Calculated properties

Q: What does optB86b-vdW give for the (111) L12 NiFe3 surface [Pm-3m, #221] (t_film = 8.0 Å)?
A: The density of states within about 0.2 eV of the Fermi level is 1.303 states/eV per atom, the spin polarisation near the Fermi level is -38.23 % and the largest spin moment on one atom is 2.651 μB.

Task: estimate the r2SCAN meta-GGA result for a neutral Al-on-Ag antisite in Ti2AgAl3 [P3m1] (24-atom cell, from the pure elements).
Answer: formation energy 0.28 eV

Q: What does rVV10 give for bismuth incorporated on the magnesium sublattice in V2MgO4 [I4_1/amd, #141] (substitution level 1/4) (remark: not the ground state)?
A: The density of states within about 0.4 eV of the Fermi level is 0.540 states/eV per atom, the spin polarisation near the Fermi level is 80.20 %, the net spin moment of the cell is 16.88 μB and the largest spin moment on one atom is 1.968 μB.

Q: What does BEEF-vdW give for gold incorporated on the copper sublattice (site 1 of 4) in Cu4Pt5 [P1, #1] (substitution level 1/16) (remark: doubtful: it includes the strain energy of another functional's geometry)?
A: The substitution energy is 0.38 eV.

Q: What does DFT (PBEsol) give for zinc incorporated on the nickel sublattice in CuNiTi4 [P4/mmm, #123] (substitution level 1/4)?
A: The density of states within about 0.4 eV of the Fermi level is 0.787 states/eV per atom.

Q: What does DFT (PBEsol) give for the (001) CoTeO3 surface [Pnma, #62] (t_film = 7.9 Å) (remark: not the ground state)?
A: The net magnetic moment is 0.47 μB per atom.

Task: estimate the DFT-LDA result for a neutral Mg-on-Al antisite in Mg2TaAlB8 [P6/mmm] (48-atom cell).
Answer: density of states within about 0.4 eV of the Fermi level 0.171 states/eV per atom

Task: estimate the r2SCAN meta-GGA result for a neutral zinc monovacancy in ordered Zr0.5Ti0.5Zn2 [F-43m, #216] (calculated in a cell of 24 atoms).
Answer: density of states within about 0.4 eV of the Fermi level 0.461 states/eV per atom, spin polarisation near the Fermi level 5.67 % and largest spin moment on one atom 1.493 μB

Q: What does r2SCAN meta-GGA give for AgInSe2 [R-3m]?
A: The formation energy is -0.47 eV per atom.
In the lab, AgInSe2 (I-42d) shows a formation enthalpy of -241.8 kJ/mol, or -0.6265 eV/atom.

Q: What does DFT (PBEsol) give for the (001) surface of BaSiSe3 [C2/m] (21.3 Å film)?
A: The electron affinity is 2.75 eV.

Q: What does DFT (PBEsol) give for chromium incorporated on the tungsten sublattice in Cu2Pd3W [P4/mmm, #123] (substitution level 1/4)?
A: The density of states within about 0.4 eV of the Fermi level is 0.676 states/eV per atom, the spin polarisation near the Fermi level is -2.11 % and the largest spin moment on one atom is 1.810 μB.

Q: What does MACE-MPA-0 (machine-learned potential) give for Ta2MnFe [P4/mmm]?
A: The elastic constant C44 is 94.15 GPa, the Poisson's ratio (Hill average) is 0.319, the longitudinal speed of sound in a polycrystal is 5.223 km/s, the transverse speed of sound in a polycrystal is 2.694 km/s and the elastic Debye temperature is 370.3 K.

Q: What does r2SCAN meta-GGA give for the (101) surface of MgZr5Zn4 [P4/mmm] (13.0 Å film)?
A: The work function is 3.89 eV.

Task: estimate the DFT (PBEsol) result for germanium incorporated on the antimony sublattice in AgKCsSb [P2_1/m, #11] (substitution level 1/8).
Answer: substitution energy 1.65 eV

Task: estimate the r2SCAN meta-GGA result for NiBi2O6 [P42/mnm].
Answer: lattice constant a 4.816 Å and lattice constant c 9.735 Å

Task: estimate the HSE03 result for the (100) surface of NbRu3 [I4/mmm] (5.8 Å film).
Answer: computed band gap 0.00 eV
Measurements on bulk NbRu3 (phase not stated) find a band gap of 0 eV (a metal, no gap).

Q: What does r2SCAN meta-GGA give for Zr2V3Al [R-3m]?
A: The lattice constant a is 5.083 Å and the lattice constant c is 13.58 Å.

Q: What does MACE-MPA-0 (machine-learned potential) give for neutral interstitial nitrogen in AlScY6N8 [R-3m, #166] (48-atom cell, chemical potentials of the pure elements)?
A: The formation energy is 1.20 eV.

Task: estimate the HSE06 hybrid DFT result for the (100) surface of Ba3MgGe2 [Ibam] (11.5 Å film).
Answer: computed band gap 0.00 eV

Q: What does r2SCAN meta-GGA give for a neutral hafnium monovacancy (11-fold site) in Hf6SiBi2 [P31m, #157] (calculated in a cell of 27 atoms)?
A: The mean outward shift of the defect site's first shell of neighbours is -0.034 Å and the largest shift of a host atom is 0.108 Å.

Task: estimate the optPBE-vdW result for ruthenium incorporated on the iron sublattice in Ga3Fe [P4_2/mnm, #136] (substitution level 1/8) (remark: doubtful: it includes the strain energy of another functional's geometry).
Answer: substitution energy -0.41 eV

Q: What does MS-B86bl give for Cd3Pb4Te2SSe4 [Cm, #8] (remark: doubtful: the gap is so narrow that the bands may be inverted)?
A: The mean electron effective mass is 0.24 electron masses.

Q: What does PBEsol+D3 give for a sheet of InGa2Te2Se [Cm] (1 layer)?
A: The hole mass (harmonic mean over directions) is 0.447 m_e.

Q: What does r2SCAN meta-GGA give for the (010) surface of Pd5Al6 [C2/m] (12.6 Å film)?
A: The density of states within about 0.2 eV of the Fermi level is 0.322 states/eV per atom.

Q: What does MACE-MPA-0+D3(BJ) (machine-learned potential) give for arsenic incorporated on the selenium sublattice (site 1 of 6) in ZnCs2P2Se6 [P-1, #2] (substitution level 1/24)?
A: The substitution energy is 1.26 eV.

Q: What does DFT (PBEsol) give for lithium incorporated on the zinc sublattice (8-fold site) in AlZn3Ag4Ca2 [C222, #21] (substitution level 1/9) (remark: doubtful)?
A: The density of states within about 0.4 eV of the Fermi level is 0.422 states/eV per atom.

Task: estimate the HSE06 hybrid DFT result for the (100) Si surface [C2/m, #12] (12.0 Å thick hydrogen-passivated film).
Answer: computed band gap 1.60 eV
When Si (Fd-3m) is measured, the band gap is 1.14 eV (undoped).

Q: What does rVV10 give for bromine incorporated on the sulfur sublattice (site 2 of 7) in Mo2Nb2S7Se [Pm, #6] (substitution level 1/14)?
A: The density of states within about 0.4 eV of the Fermi level is 0.481 states/eV per atom.

Q: What does WC give for Ti6CBi2 [I4/mmm, #139] (remark: doubtful: the average over energy may be far from the value at the Fermi level itself, and can even change the other way)?
A: The density of states within about 0.2 eV of the Fermi level is 1.026 states/eV per atom.

Q: What does r2SCAN meta-GGA give for the (100) surface of RbK2OsO4 [I-4m2] (12.7 Å film)?
A: The largest spin moment on one atom is 0.451 μB.

Q: What does r2SCAN meta-GGA give for a neutral interstitial carbon atom in Al2Ti3 [R-3m, #166] (calculated in a cell of 35 atoms)?
A: The density of states within about 0.4 eV of the Fermi level is 0.613 states/eV per atom, the spin polarisation near the Fermi level is -7.41 %, the net spin moment of the cell is 10.18 μB and the largest spin moment on one atom is 0.903 μB.

Q: What does DFT (PBEsol) give for a neutral tellurium-on-zinc antisite (site 5 of 8) in Zn8S5Se2Te [P3m1, #156] (calculated in a cell of 48 atoms)?
A: The net spin moment of the cell is 0.059 μB and the largest spin moment on one atom is 0.015 μB.